According to r2SCAN, Ba<sub>5</sub>Hg (space group C2/m, monoclinic) (remark: the magnetic order is undecided) has a net magnetization of 0.18 μB per atom.

According to r2SCAN+rVV10, BiGeTe3 (space group P-31m) has a net magnetization of 0.00 μB per atom.

At the r2SCAN level, Mg3ZnS4 (space group P-43m) shows a net magnetization of 0.00 μB per atom.

According to r2SCAN, Sc<sub>2</sub>Mn<sub>2</sub>Fe<sub>15</sub> (space group R-3m, rhombohedral) has a net magnetization of 2.34 μB per atom.

At the r2SCAN+rVV10 level, LaGaSe<sub>2</sub> (space group Pm, monoclinic) shows a net magnetization of 0.00 μB per atom.

According to r2SCAN, ReRh2Pt2 (space group C2/m) has a net magnetization of 0.00 μB per atom.

According to r2SCAN, silicon monotelluride (space group Cmc2<sub>1</sub>, orthorhombic) has a net magnetization of 0.00 μB per atom.

At the r2SCAN level, Sc<sub>6</sub>MgNi<sub>2</sub> (space group Immm, orthorhombic) shows a net magnetization of 0.00 μB per atom.

At the r2SCAN+rVV10 level, BaLaAgS3 (space group Pnma) shows a net magnetization of 0.00 μB per atom.

According to r2SCAN, Nb<sub>6</sub>V<sub>3</sub>Ni<sub>3</sub>C<sub>2</sub> (space group Imm2, orthorhombic) has a net magnetization of 0.00 μB per atom.

According to r2SCAN+U, ZnMnF<sub>5</sub> (space group C2/c, monoclinic) has a net magnetization of 0.00 μB per atom.

According to r2SCAN, FeCrTeO<sub>6</sub> (space group P4<sub>2</sub>nm, tetragonal) has a net magnetization of 0.22 μB per atom.

At the r2SCAN level, NaP5 (space group Pnma) shows a net magnetization of 0.00 μB per atom.

According to r2SCAN+rVV10, TaCuAg<sub>2</sub>Te<sub>4</sub> (space group No. 111) has a net magnetization of 0.00 μB per atom.

At the r2SCAN+U level, Li<sub>2</sub>FeW<sub>2</sub>O<sub>8</sub> (space group P-1, triclinic) shows a net magnetization of 0.00 μB per atom.

According to r2SCAN, CaIr3Si2 (space group Imma) has a net magnetization of 0.00 μB per atom.

At the r2SCAN level, Y<sub>4</sub>GaS<sub>2</sub> (space group Cmcm, orthorhombic) shows a net magnetization of 0.03 μB per atom.

According to r2SCAN+U, CaFeO(AsO<sub>4</sub>) (space group P-1, triclinic) has a net magnetization of 0.00 μB per atom.

At the r2SCAN level, AgMg<sub>2</sub>AlSe<sub>4</sub> (space group I-42m, tetragonal) shows a net magnetization of 0.00 μB per atom.

At the r2SCAN+U level, iron(II) oxide (space group I4/mmm, tetragonal) shows a net magnetization of 0.00 μB per atom.

According to r2SCAN, Li<sub>2</sub>B<sub>2</sub>Se<sub>5</sub> (space group C2/c, monoclinic) has a net magnetization of 0.00 μB per atom.

At the r2SCAN+rVV10 level, KLi<sub>2</sub>(OH)<sub>3</sub> (space group Cmcm, orthorhombic) shows a net magnetization of 0.00 μB per atom.

At the r2SCAN level, YHf<sub>3</sub>N<sub>4</sub> (space group R-3m, rhombohedral) shows a net magnetization of 0.00 μB per atom.

According to r2SCAN, V<sub>9</sub>Fe<sub>3</sub>Ga<sub>4</sub> (space group Pm, monoclinic) (remark: the magnetic order is undecided) has a net magnetization of 0.08 μB per atom.

According to r2SCAN, ScCo<sub>3</sub>SiC (space group P6/mmm, hexagonal) has a net magnetization of 0.00 μB per atom.

According to r2SCAN+rVV10, RbCuTe (space group P4/nmm, tetragonal) has a net magnetization of 0.00 μB per atom.

At the r2SCAN+rVV10 level, rhombohedral SbI3 (space group R-3) shows a net magnetization of 0.00 μB per atom.

According to r2SCAN+rVV10, orthorhombic rhodium silicide has a net magnetization of 0.00 μB per atom.

According to r2SCAN, TiRuO<sub>4</sub> (space group Cmmm, orthorhombic) has a net magnetization of 0.00 μB per atom.

At the r2SCAN+U level, Rb2Ti4O9 (space group C2/m) shows a net magnetization of 0.00 μB per atom.

At the r2SCAN level, YRhGe<sub>2</sub> (space group Immm, orthorhombic) shows a net magnetization of 0.00 μB per atom.

According to r2SCAN, AlTiTaO6 (space group Pc) has a net magnetization of 0.00 μB per atom.